Calculated properties

With r2SCAN, we obtain for P on N's site next to interstitial Be in wurtzite GaN (P63mc) (charge +2, atom: Be with 3 N at 1.70 Å and 6 Ga at 2.27 to 2.59 Å, part of the defect) a Be Bader charge q (ground state) of 1.69 e.